Calculated properties

G0W0 from HSE06 run on Na2CdOF2 (I4/mmm) finished: min. E_g^dir (G0W0, HSE06 start) = 4.63 eV, minimum direct gap minus fundamental gap (G0W0 on HSE06) = 1.85 eV
a fit to the RPA's screening (on r2SCAN's bands) run on Mg3Al3N5 (P1) finished: range-separation parameter of the model dielectric function = 1.33 Å⁻¹
r2SCAN+rVV10 run on Sc2Te2Se (No. 36) finished: enthalpy of formation = -1.60 eV per atom
a learned potential, at 300 K with vibrations, on a structure that the potential relaxed and DFT didn't run on Hf3W2Tc4Zn intermetallic (No. 123) finished: vibrationally corrected equilibrium volume at room temperature (machine learning interatomic potential) = 16.47 Å^3/atom
r2SCAN run on Ti2GaSi (titanium gallium silicide) (No. 51) finished: mass per unit volume = 5.20 g/cm^3, formation energy ΔE_cp relative to the most competing phases = 52 meV per atom, atomization energy per atom = 4.85 eV per atom, density of states at the Fermi level = 0.64 per eV per atom
r2SCAN run on spinel Lu2MgSe4 finished: bulk modulus = 59 GPa
r2SCAN run on Co3Si (cobalt silicide) (No. 194) finished: enthalpy of formation = -0.14 eV per atom
r2SCAN+U run on Al2VO4 (aluminum vanadium oxide) (No. 59) finished: stabilisation energy of spiral magnetic order with respect to the lowest-energy collinear order = 3.2 meV per magnetic atom, magnitude of the spin-spiral wave vector q = 234 ° per nm, spin-spiral wavelength λ = 15 Å, spin-spiral turn angle between the closest neighbors that turn, measured from collinear alignment = 34 °
r2SCAN run on Ba6Ni3O11 (Immm) finished: enthalpy of formation = -2.18 eV per atom
r2SCAN run on BaInAlSi (barium indium aluminum silicide) (No. 2) finished: average volume per atom = 27.3 Å^3/atom
r2SCAN+rVV10 run on CuAuGeSe3 (No. 14) finished: mass per unit volume = 6.83 g/cm^3, formation energy ΔE_cp relative to the most competing phases = 66 meV per atom, atomization energy per atom = 3.53 eV per atom
derived from diffusion Monte Carlo on cohesion (with LDA's fixed nodes) and from the RPA on formation and cohesion (on r2SCAN's orbitals) run on SbO(PO4) (No. 15) finished: cohesive energy missed by the RPA = 0.28 eV per atom
diffusion Monte Carlo on cohesion (with LDA's fixed nodes, against r2SCAN+rVV10) run on Na2TeI6 (No. 149) finished: diffusion Monte Carlo correction to the cohesive energy = -0.11 eV per atom
r2SCAN run on Ba2Sc2Se5 (C2/m) finished: enthalpy of formation = -2.10 eV per atom
r2SCAN run on YMnSi (yttrium manganese silicide) (No. 129) finished: bulk modulus = 86 GPa
r2SCAN run on Sr2ZnGeS5 (No. 64) finished: calculated E_g (direct) = 2.29 eV
r2SCAN run on Ti2Mn3CoGa2 intermetallic (No. 224) finished: average volume per atom = 13.6 Å^3/atom
r2SCAN run on Pb7C2 (lead carbide) (No. 51) finished: average volume per atom = 27.9 Å^3/atom
r2SCAN run on brookite TiO2 (Pbca), (021) surface finished: specific surface energy = 0.87 J/m² [expt.: TiO2 (brookite, Pbca): mean surface energy 1 J/m² (calorimetry)]
HSE06 fit to orders run on NaCu3Mg2Ru2O12 (No. 201), transition: Néel finished: Curie–Weiss temperature Θ_CW from a spin-model fit to HSE06 energies of magnetic orders = -185 K
r2SCAN+rVV10 run on Al2NbVTe6 (aluminum niobium vanadium telluride) (No. 156) (remark: without spin-orbit coupling) finished: calculated bandgap = 0.10 eV
PBEsol+DMFT at 600 K run on AlVO(BO3) (No. 62) finished: magnetic-ion share of the DMFT DOS at the gap edge where that share is smaller (0 if gapless or if a wide band sets the gap) = 2 %
r2SCAN run on wolframite-type MnMoO4 (P2/c) finished: highest magnetic moment on any atom = 3.96 Bohr magnetons, μ_0M = 0.00 T, min(E_non-FM) − E_FM = -35 meV per magnetic atom
r2SCAN+rVV10 run on MgScVS4 (magnesium scandium vanadium sulfide) (No. 91) finished: mass per unit volume = 2.92 g/cm^3, atomization energy per atom = 5.01 eV per atom
HSE06 run on K2LiCrH6 (potassium lithium chromium hydride) (No. 164) finished: calculated bandgap = 4.76 eV
r2SCAN run on ScVGe (scandium vanadium germanide) (No. 139) finished: highest magnetic moment on any atom = 1.81 Bohr magnetons, μ_0M = 0.00 T, abs(P(E_F)) = 0.00 %, min(E_non-FM) − E_FM = -159.6 meV per magnetic atom
r2SCAN+U run on DyNiPtO4 (dysprosium nickel platinum oxide) (No. 2) (remark: 4f moments left out) finished: magnetic moment = 0.00 μB/atom
r2SCAN run on HfRu5Cu2 intermetallic (No. 139) finished: highest magnetic moment on any atom = 1.10 Bohr magnetons, μ_0M = 0.46 T, abs(P(E_F)) = 2 %, min(E_non-FM) − E_FM = 38 meV per magnetic atom
r2SCANh run on ZnHfWO6 (zinc hafnium tungsten oxide) (No. 146) finished: average volume per atom = 12.2 Å^3/atom
r2SCAN run on aluminium orthophosphate (No. 131) finished: mass per unit volume = 1.93 g/cm^3, formation energy ΔE_cp relative to the most competing phases = 318 meV per atom, atomization energy per atom = 5.60 eV per atom [expt.: AlPO4 (berlinite, P3121): density 2.64 g/cm³]
r2SCAN+rVV10 run on La2SbO5 (P-1) finished: average volume per atom = 15.6 Å^3/atom
r2SCAN+rVV10 run on Bi4TeS5 (P-3m1) finished: average volume per atom = 27.5 Å^3/atom